{"compound": "Sb2Se3", "system": "2D sheet", "method": "DFT-LDA", "electron affinity [eV]": 4.51}
{"compound": "InP", "system": "slab cut parallel to the (110) plane, thickness of about 10 Å, with substitution of the outermost P by Sb", "method": "HSE06@PBE", "electron affinity [eV]": 3.73}
{"compound": "SnGe2SeTe2(010) surface", "space_group": "Cm", "system": "4.2 Å slab", "method": "DFT (PBEsol)", "electron affinity [eV]": 4.01}
{"compound": "InSc2BN4(010) surface", "space_group": "Cm", "system": "3.4 Å slab", "method": "r2SCAN meta-GGA", "remark": "doubtful: the cells may differ in a second way, such as a distortion that only some of them made, so their differences needn't come from the stated change", "electron affinity [eV]": 3.40}
{"compound": "α-GeTe(11-20) surface", "system": "10.4 Å slab", "method": "optB88-vdW", "electron affinity [eV]": 4.17, "experimental value": "GeTe (R3m): electron affinity = 4.2 eV (2e+20 carriers per cm³, from Al-Al2O3-GeTe junction, tunnelling)"}
{"compound": "CuPt-ordered GaAs0.5Sb0.5(11-20) surface", "system": "4.2 Å slab", "method": "r2SCAN meta-GGA", "electron affinity [eV]": 3.76}
{"compound": "CdS", "space_group": "P63/mmc", "system": "(10-10) surface, 13.2 Å film", "method": "DFT-LDA", "electron affinity [eV]": 5.37, "experimental value": "CdS (P63mc): electron affinity = 4.5 eV (approximate value)"}
{"compound": "ordered PbS0.5Se0.5(110) surface", "space_group": "P4/mmm", "system": "6.0 Å slab", "method": "DFT-LDA", "electron affinity [eV]": 3.33}
{"compound": "Sb2Te3", "space_group": "R-3m", "system": "2D sheet, 1-layer slab", "method": "PBEsol+D3(BJ)", "electron affinity [eV]": 4.05}
{"compound": "LiAgF2(10-10) surface", "space_group": "R-3m", "system": "4.3 Å slab", "method": "DFT (PBEsol)", "electron affinity [eV]": 4.34}
{"compound": "Bi6Te6Se2S", "system": "sheet", "method": "DFT (PBEsol)", "electron affinity [eV]": 4.59}
{"compound": "InGaTe5(100) surface", "space_group": "I-4", "system": "15.9 Å slab", "method": "DFT (PBE)", "electron affinity [eV]": 3.94}
{"compound": "2H-WSSe", "system": "2D sheet, 1-layer slab", "method": "r2SCAN meta-GGA", "remark": "doubtful", "electron affinity [eV]": 3.44}
{"compound": "α-KBH4(110) surface", "space_group": "F-43m", "system": "4.7 Å slab", "method": "RPBE+D3", "electron affinity [eV]": 1.40}
{"compound": "rutile HfO2", "space_group": "P42/mnm", "system": "(001) surface, 11.2 Å film", "method": "HSE06@PBE", "electron affinity [eV]": 1.61, "experimental value": "HfO2 (phase not stated): electron affinity = 2.7 eV"}
{"compound": "Al2Ga2Te2SeS", "system": "2D sheet", "method": "PBEsol+D3", "remark": "doubtful", "electron affinity [eV]": 4.14}